Simulation summary

crystal; symmetry; case; experimental value; method; remark; result
ordered W0.75Mo0.25Ge0.25Si1.75; Pm, no. 6; neutral vacant silicon site (site 2 of 7), 24-atom simulation cell; -; DFT-PBEsol; -; density of states within about 0.4 eV of the Fermi level 0.370 states/eV per atom
La4Y2O9(100) slab; C2/m, no. 12; 13.5 Å thin film; -; SevenNet-l3i5 (machine-learned potential); -; surface energy 1.2 J/m2
Si(111) slab; -; hydrogen-terminated film, 15.7 Å thick; -; DFT-PBEsol; -; electron affinity 3.9 eV
GeSi2O6; C2, no. 5; neutral interstitial lithium atom, 36-atom simulation cell; -; DFT-PBE; -; largest shift of a host atom 0.564 Å
Nb2MoSi6(001) slab; C222, no. 21; 13.1 Å thin film; -; DFT-r2SCAN; -; surface energy 2.2 J/m2
ordered Rb0.5K0.5Br0.5I0.5; R3m, no. 160; -; -; PBE0; -; "computed widest gap near the Fermi level 5.782 eV; computed gap between filled and empty levels 5.782 eV"
InGaS3(001) slab; C2/m, no. 12; 7.0 Å thin film; -; DFT (LDA); doubtful: a label or description may not fit the structure that was computed; electron affinity 4.4 eV
K2Mg5Sn3; I4/mmm, no. 139; gold-for-magnesium substitution (14-fold site), 20% Au-doped; -; PBE+D3(BJ); -; density of states within about 0.4 eV of the Fermi level 0.400 states/eV per atom
CaB6; Pm-3m; (110) surface, 11.7 Å film; -; DFT-PBEsol; doubtful: it includes the strain energy of another functional's geometry; surface energy 3.1 J/m2
ordered Sc0.5Al0.5N(11-20) slab; P3m1, no. 156; 10.0 Å thin film; -; DFT-PBE; -; ionization energy 4.2 eV
ordered Mg0.5Cd0.5O; Pm, no. 6; -; -; DFT-r2SCAN; -; volume 14 Å³/atom
LiAg3O2; Ibam, no. 72; neutral vacant silver site (8-fold site), 24-atom simulation cell; -; DFT-PBE; doubtful; "net spin moment of the cell 0.262 μB; largest spin moment on one atom 0.035 μB"
ordered Hg0.4Zn0.6S0.4Te0.6; Cm, no. 8; copper-for-zinc substitution (site 1 of 3), 1/9 substitution; -; DFT (LDA); doubtful: it includes the strain energy of another functional's geometry; substitution energy 0.9 eV
chalcopyrite AgInTe2(110) slab; -; 6.7 Å thin film; -; HSE06@PBE; -; ionization energy 5.6 eV
WSSe; P-3m1, no. 164; free-standing 2D crystal, 3L; -; HSE06@PBE; doubtful; ionization energy 5.4 eV
wurtzite MgSe; P63mc, no. 186; -; MgSe (zinc blende, F-43m): band gap = 4.05 eV (300 K); DFT-r2SCAN; -; computed band gap 3.3 eV